compound & system & theory & remark & result \\
\hline
amorphous SiO2 with 4.1 OH per nm² & reaction O-H* + Ru(dmpd)2 → O-Ru(dmpd)* + Hdmpd (Ru(dmpd)2 = bis(2,4-dimethylpentadienyl)ruthenium) at a full inhibitor layer of (dimethylamino)trimethylsilane (bound by SiMe3(NMe2) + H* → SiC3H9* + C2H7N; 2.8 per nm²), 1.45 nm² cell, gas at 10 Pa & transition-state theory on rev-vdW-DF2//r²SCAN+rVV10 & not checked against measurements; from a constrained structure, not a true saddle; one patch of a glass that a learned potential made; the slab has a lower form; with estimated vibrations & Arrhenius activation energy at 250 °C, relative to the adsorbed state 3.42 eV; lg(k/s⁻¹) for the reaction starting from the adsorbed state, 250 °C -19.4; log10 of the reaction probability per impingement at T = 250 °C -34.4 \\
W (110), bare & reaction Hf(NEtMe)4 → C12H31HfN4* + H* (by C-H scission; Hf(NEtMe)4 = tetrakis(ethylmethylamido)hafnium) at a full inhibitor layer of aniline (bound by aniline → C6H6N* + ½ H2; 2.0 per nm²), 10 Pa gas pressure, 1.48 nm² cell & transition-state theory on r²SCAN+rVV10 & not checked against measurements; an unconfirmed saddle; with estimated vibrations & Arrhenius activation energy at 250 °C, relative to the adsorbed state 0.31 eV; log₁₀ of the Arrhenius prefactor for the surface reaction starting from the adsorbed state, in s⁻¹, at 250 °C 9.4; lg(k/s⁻¹) for the reaction starting from the adsorbed state, 250 °C 6.4; log10 k$_r$ (reverse reaction, k$_r$ in s⁻¹) at 250 °C 5.1; log10 of the reaction probability per impingement at T = 250 °C -3.9 \\
Ru (0001), bare & reaction Ru(tmm)(CO)3 → Ru(tmm)(CO)2* + CO* (Ru(tmm)(CO)3 = tricarbonyl(trimethylenemethane)ruthenium) at a full inhibitor layer of hexanethiol (bound by HexSH → C6H13S* + ½ H2; 5.7 per nm²), 10 Pa gas pressure, 1.57 nm² cell & transition-state theory on rev-vdW-DF2//r²SCAN+rVV10 & not checked against measurements; a higher saddle may lie on the way; a spectator ligand has slipped on or left its metal; the inhibitors move aside, over an unknown barrier; with estimated vibrations & Arrhenius activation energy at 250 °C, relative to the adsorbed state 2.61 eV; lg(k/s⁻¹) for the reaction starting from the adsorbed state, 250 °C -12.7; log10 k$_r$ (reverse reaction, k$_r$ in s⁻¹) at 250 °C 5.1; log10 of the site-normalized forward reaction rate in s⁻¹ at 250 °C, treating the reaction as irreversible -24.8 \\
bare TiN(100) & reaction WF6 → WF5* + F* at a full inhibitor layer of bis(dimethylamino)dimethylsilane (bound by SiMe2(NMe2)2 → SiC4H12N* + C2H6N*; 1.1 per nm²), less one molecule per cell,, 1.78 nm² cell, gas at 10 Pa & transition-state theory on r²SCAN+rVV10 & not checked against measurements; its electronic state is in doubt; with estimated vibrations & Arrhenius activation energy at 400 °C, relative to the adsorbed state 0.64 eV; log₁₀ of the Arrhenius prefactor for the surface reaction starting from the adsorbed state, in s⁻¹, at 400 °C 13.3; lg(k/s⁻¹) for the reaction starting from the adsorbed state, 400 °C 8.5; log10 k$_r$ (reverse reaction, k$_r$ in s⁻¹) at 400 °C -0.5; log10 of the reaction probability per impingement at T = 400 °C 0.0 \\
amorphous Si$_3$N$_4$ with 4.3×10¹⁴ cm⁻² NH$_2$ and 4.3×10¹⁴ cm⁻² NH & reaction N-H* + Hf(NMe2)4 → N-Hf(NMe2)3* + HNMe2 (Hf(NMe2)4 = tetrakis(dimethylamido)hafnium) at a full inhibitor layer of acetylacetone (enol) (bound by Hacac + NH2* → C5H7O2* + NH3; 3.4 per nm²), less one molecule per cell,, 10 Pa gas pressure, 1.16 nm² cell & transition-state theory on ωB97M-V//r²SCAN+rVV10 & not checked against measurements; its edge-sharing tetrahedra may be unusually reactive; one patch of a glass that a learned potential made; the slab has a lower form; with estimated vibrations & Arrhenius activation energy at 250 °C, relative to the adsorbed state 2.14 eV; lg(k/s⁻¹) for the reaction starting from the adsorbed state, 250 °C -7.5; log10 k$_r$ (reverse reaction, k$_r$ in s⁻¹) at 250 °C 7.8; log10 of the reaction probability per impingement at T = 250 °C -21.0 \\
hydroxylated ($\bar{1}$11) surface of monoclinic ZrO$_2$, with 4.5 bridging OH groups per nm² & reaction O-H* + Ru(EtCp)(NC4H4) → O-Ru(EtCp)* + pyrrole (Ru(EtCp)(NC4H4) = (ethylcyclopentadienyl)(pyrrolyl)ruthenium), 10 Pa gas pressure, 1.33 nm² cell & transition-state theory on r²SCAN+rVV10 & this method missed its lab check on sticking probabilities; a higher saddle may lie on the way; a lower path may exist & Arrhenius activation energy at 250 °C, relative to the adsorbed state 1.48 eV; log₁₀ of the Arrhenius prefactor for the surface reaction starting from the adsorbed state, in s⁻¹, at 250 °C 14.1; lg(k/s⁻¹) for the reaction starting from the adsorbed state, 250 °C -0.2; log10 k$_r$ (reverse reaction, k$_r$ in s⁻¹) at 250 °C 4.4; log10 of the reaction probability per impingement at T = 250 °C -4.0 \\
amorphous HfO$_2$ with 6.7 OH per 100 Å² of surface & reaction [C2H5O]* + HfCl4 → Cl* + [C2H5O]HfCl3 at a full inhibitor layer of ethanol (bound by EtOH + OH* → C2H5O* + H2O; 5.9 per nm²), 10 Pa gas pressure, 1.19 nm² cell & transition-state theory on r²SCAN+rVV10 & not checked against measurements; from a constrained structure, not a true saddle; one patch of a glass that a learned potential made; the top may be a constrained point on the way into the layer; with estimated vibrations & Arrhenius activation energy at 250 °C, relative to the adsorbed state 0.48 eV; log₁₀ of the Arrhenius prefactor for the surface reaction starting from the adsorbed state, in s⁻¹, at 250 °C 12.1; lg(k/s⁻¹) for the reaction starting from the adsorbed state, 250 °C 7.4; log10 of the reaction probability per impingement at T = 250 °C -4.9 \\
Cu (111), bare & reaction SiMe2(NMe2)2 → C6H17N2Si* + H* (by C-H scission; SiMe2(NMe2)2 = bis(dimethylamino)dimethylsilane), 10 Pa gas pressure, 0.88 nm² cell & transition-state theory on r²SCAN+rVV10 & this method missed its lab check on sticking probabilities & Arrhenius activation energy at 250 °C, relative to the adsorbed state 0.96 eV; log₁₀ of the Arrhenius prefactor for the surface reaction starting from the adsorbed state, in s⁻¹, at 250 °C 14.9; lg(k/s⁻¹) for the reaction starting from the adsorbed state, 250 °C 5.6; log10 k$_r$ (reverse reaction, k$_r$ in s⁻¹) at 250 °C 9.9; log10 of the reaction probability per impingement at T = 250 °C -3.8 \\
amorphous Al2O3 with 7.2 OH per nm² & reaction C2H2N3* + H2 → triazole + H* at a full inhibitor layer of 1,2,4-triazole (bound by triazole + OH* → C2H2N3* + H2O; 2.7 per nm²), 1.11 nm² cell, gas at 10 Pa & transition-state theory on HSE06-D3(BJ)//r²SCAN+rVV10 & r2SCAN+rVV10 missed its lab check on layers' densities and losses; one patch of a glass that a learned potential made; the slab has a lower form & Arrhenius activation energy at 250 °C, relative to the adsorbed state 2.67 eV; lg(k/s⁻¹) for the reaction starting from the adsorbed state, 250 °C -13.9; log10 k$_r$ (reverse reaction, k$_r$ in s⁻¹) at 250 °C 5.8; Arrhenius activation energy for desorption of the gaseous product at 250 °C 0.92 eV; log10 of the first-order rate constant for desorption of the gaseous product in s⁻¹ at 250 °C 9.3; log10 of the reaction probability per impingement at T = 250 °C -28.3 \\
Cu$_2$O(100) with bridging OH at an areal density of 5.6/nm², standing in for copper's native oxide & reaction O-H* + TiCl4 → O-TiCl3* + HCl, 10 Pa gas pressure, 1.43 nm² cell & transition-state theory on r²SCAN+rVV10 & this method missed its lab check on sticking probabilities; includes a rearrangement of the surface; with estimated vibrations & Arrhenius activation energy at 250 °C, relative to the adsorbed state 0.50 eV; log₁₀ of the Arrhenius prefactor for the surface reaction starting from the adsorbed state, in s⁻¹, at 250 °C 12.3; lg(k/s⁻¹) for the reaction starting from the adsorbed state, 250 °C 7.5 \\
amorphous WO$_3$ with an OH density of 4.1 nm⁻², as a model of native W oxide & reaction O-H* + MoCp2H2 → O-MoH2(C5H5)* + CpH (MoCp2H2 = bis(cyclopentadienyl)dihydridomolybdenum), 10 Pa gas pressure, 1.46 nm² cell & transition-state theory on HSE06-D3(BJ)//r²SCAN+rVV10 & r2SCAN+rVV10 missed its lab check on sticking probabilities; one patch of a glass that a learned potential made & Arrhenius activation energy at 250 °C, relative to the adsorbed state 0.90 eV; lg(k/s⁻¹) for the reaction starting from the adsorbed state, 250 °C 3.7; log10 k$_r$ (reverse reaction, k$_r$ in s⁻¹) at 250 °C 10.7; log10 of the reaction probability per impingement at T = 250 °C -5.6 \\
amorphous TiO$_2$ with 4.1 OH per 100 Å² of surface & reaction O-H* + HfCl4 → O-HfCl3* + HCl at a full inhibitor layer of trimethoxy(propyl)silane (bound by Si(nPr)(OMe)3 + H* → SiC5H13O2* + CH4O; 2.0 per nm²), less one molecule per cell,, 10 Pa gas pressure, 1.46 nm² cell & transition-state theory on HSE06-D3(BJ)//r²SCAN+rVV10 & not checked against measurements; an unconfirmed saddle; one patch of a glass that a learned potential made; with estimated vibrations & Arrhenius activation energy at 250 °C, relative to the adsorbed state 0.71 eV; lg(k/s⁻¹) for the reaction starting from the adsorbed state, 250 °C 6.3; log10 k$_r$ (reverse reaction, k$_r$ in s⁻¹) at 250 °C 12.1; log10 of the reaction probability per impingement at T = 250 °C 0.0 \\
Mo (110), bare & reaction Ru(tmm)(CO)3 → Ru(tmm)(CO)2* + CO* (Ru(tmm)(CO)3 = tricarbonyl(trimethylenemethane)ruthenium) at a full inhibitor layer of acetylacetone (enol) (bound by Hacac → C5H7O2* + ½ H2; 3.3 per nm²), 10 Pa gas pressure, 1.54 nm² cell & transition-state theory on rev-vdW-DF2//r²SCAN+rVV10 & not checked against measurements; a higher saddle may lie on the way; an unconfirmed saddle; with estimated vibrations & Arrhenius activation energy at 250 °C, relative to the adsorbed state 2.78 eV; lg(k/s⁻¹) for the reaction starting from the adsorbed state, 250 °C -15.9; log10 k$_r$ (reverse reaction, k$_r$ in s⁻¹) at 250 °C -6.7; log10 of the reaction probability per impingement at T = 250 °C -30.3 \\